DFT results

We ran HSE06 (partly with r2SCAN force constants) + T-matrix and Boltzmann transport on Fe on Si's site in 3C-SiC (space group F-43m) (charge +2, 2 unpaired electrons, no free-carrier scattering, 1e20 defects/cm³) (remark: the same calculation in r2SCAN missed its lab check on dopants that give free carriers; the defect's scattering is probably a little low; leaves out scattering by the defect's spin or reorientation; may not be converged in the phonon mesh; from a small supercell, whose images affect the defect strongly) and found that its decrease in the lattice contribution to the thermal conductivity at room temperature is 53 % and its defect-induced thermal resistivity at room temperature is 2.1 m K/kW.
When the point defect La(Al) in zinc-blende AlP (electrically neutral, 1x10^20 defects/cc) is calculated with HSE06 (partly with r2SCAN force constants) + T-matrix and Boltzmann transport (remark: the same calculation in r2SCAN missed its lab check; from a small supercell, whose images affect the defect strongly), the decrease in the lattice contribution to the thermal conductivity at room temperature is 64 % and the defect-induced thermal resistivity at room temperature is 17 m K/kW.